Simulation summary

HSE predicts that MgZnGeSe4 (space group I-4) (on the lattice of ZnCdGeSe4) has a theoretical Eg^dir of 2.845 eV.